Simulation summary

GGA-PBEsol predicts that LiPr2S3H [Immm] has an energy of formation of -1.61 eV/atom.
HSE gives monoclinic La<sub>2</sub>YScO<sub>8</sub> [Cm] a theoretical band gap of 5.27 eV.
HISS+SOC gives orthorhombic Rb<sub>2</sub>TlI<sub>3</sub> [Immm] (remark: without LO-TO splitting) a top optical phonon of 85 cm-1.
HSE predicts that tetragonal Pb<sub>5</sub>SSe<sub>3</sub>Te [I4mm] (remark: without LO-TO splitting) has a top optical phonon of 204 cm-1.
HSE06+D3(BJ) predicts that triclinic Sn<sub>3</sub>PtS<sub>4</sub>Se<sub>2</sub>Te<sub>2</sub> [P1] has a theoretical band gap of 1.05 eV.
r²SCAN gives rhombohedral ZnSnSSe [R-3m] a lowest optical phonon at the zone centre (negative if imaginary) of -68.66 cm⁻¹.
HSE predicts that tetragonal SrPbBr<sub>4</sub> [P4/mmm] has a theoretical band gap of 3.56 eV.
HSE predicts that tetragonal AgSn [P4/nmm] (remark: doubtful: it includes the strain energy of another functional's geometry) has an energy of formation of 0.10 eV/atom.
MACE-MPA-0 (machine-learned potential) gives monoclinic Zn<sub>2</sub>HgSe<sub>2</sub>Te [Cm] a highest zone-centre vibration of the computed cell of 196.2 cm⁻¹.
r²SCAN gives tetragonal HfTa<sub>2</sub>Ru<sub>3</sub> [P4/mmm] an energy of formation of -0.50 eV/atom.
HISS gives hexagonal Zn<sub>3</sub>SeC<sub>3</sub> [P-6m2] (remark: without LO-TO splitting) a top optical phonon of 1611 cm-1.
r²SCAN gives BeHgZn2S4 [I-42m] a mean electron mass of 0.23 m_e.
PET-OMat-S (machine-learned potential) gives tetragonal Ca<sub>2</sub>Ni [I4/mcm] (remark: without LO-TO splitting) a top optical phonon of 206 cm-1.
PBEsol+U+D3(BJ) gives monoclinic Na<sub>5</sub>CuO<sub>4</sub> [C2/m] a volume of 13.4 Å³/atom.
PET-MAD-S 1.6 (machine-learned potential) gives Ca3SiO [Imma] (-3.6% uniaxial strain along [010]) a lowest optical phonon at the zone centre (negative if imaginary) of 28.95 cm⁻¹.
GGA-PBEsol gives monoclinic In<sub>2</sub>PbI<sub>4</sub> [C2/m] a hole mass (harmonic mean over directions) of 0.754 m_e.
GGA-PBEsol predicts that Nb2CSb [P63/mmc] (on the lattice of Hf2CSb) has a resistivity from phonons at 300 K (in the basal plane) of 56.86 μΩ cm, a resistivity from phonons at 300 K (along c) of 47.05 μΩ cm, an electron-phonon coupling constant λ of 1.027 and an electrons' mean free path at 300 K of 2.395 nm.
HSE predicts that trigonal GaBP<sub>2</sub> [P3m1] (+3% biaxial strain in (0001), no Poisson relaxation) has a mean distance to the nearest neighbour of 2.126 Å, a shortest distance from P to its first shell of neighbours of 1.987 Å and a longest distance from P to its first shell of neighbours of 2.375 Å.
HSE gives tetragonal VTaNbC<sub>3</sub> [P4mm] a volume of 10.4 Å³/atom.
HSE predicts that monoclinic Sn<sub>2</sub>GeSi [C2] (uniaxial strain ∥ [100]: -1.2%) has a theoretical band gap of 0.48 eV.
HSE predicts that hexagonal CoPt<sub>5</sub>Cu<sub>6</sub> [P-62m] (remark: doubtful) has an energy of formation of -0.21 eV/atom.
HSE gives monoclinic Cu<sub>2</sub>HgSiS<sub>4</sub> [Pc] (applied [001]–[010] shear of +4.5%) a mean distance to the nearest neighbour of 2.235 Å, a shortest distance from Hg to its first shell of neighbours of 2.528 Å and a longest distance from Hg to its first shell of neighbours of 2.565 Å.
PET-OMAD-S (machine-learned potential) predicts that CaLaAl2Si2 [P-3m1] has a lowest optical phonon at the zone centre (negative if imaginary) of 90.96 cm⁻¹.
r²SCAN predicts that monoclinic MgZnPbSnSe<sub>4</sub> [P2/m] has a density of 6.337 g/cm³, a mean distance to the nearest neighbour of 2.805 Å, a lattice constant a of 7.030 Å, a lattice constant b of 4.042 Å, a lattice constant c of 7.143 Å and a β of the conventional cell of 109.2 °.
GGA-PBEsol gives monoclinic YLuNb<sub>2</sub>O<sub>8</sub> [Cm] a theoretical band gap of 3.33 eV.
r²SCAN gives TiW2N3 [P63mc] a volume of 11.8 Å³/atom.
PET-MAD-S 1.6 (machine-learned potential) gives tetragonal V<sub>3</sub>PtGeSi<sub>3</sub> [P4mm] a volume of 13.3 Å³/atom.
r²SCAN predicts that hexagonal La<sub>2</sub>NiCuGe<sub>2</sub> [P-6m2] has an energy of formation of -0.75 eV/atom.
BLYP+U predicts that trigonal MgHg<sub>2</sub>Zn<sub>3</sub>Te<sub>6</sub> [P3m1] (uniaxial [0001] strain of -3.6%, laterally clamped) has an energy relative to the unstrained cell of 9.586 meV/atom and a uniaxial stress, positive in tension of -2.491 GPa.
PBEsol+D3(BJ) gives NiAs-type beryllium selenide (remark: doubtful: it includes the strain energy of another functional's geometry) an energy relative to the zinc blende structure of 339.1 meV/atom.
r2SCAN+SOC predicts that monoclinic Tl<sub>2</sub>ThSnS<sub>4</sub> [P2/m] has an energy of formation of -1.11 eV/atom.
optB88-vdW gives CrB-type niobium monoboride [Cmcm] ((001) in-plane biaxial strain of +1.6%) a density of states within about 0.2 eV of the Fermi level of 0.256 states/eV per atom, a mean Fermi velocity of 5.696 10⁵ m/s, an energy relative to the unstrained cell of 9.888 meV/atom and a mean in-plane stress, positive in tension of 8.211 GPa.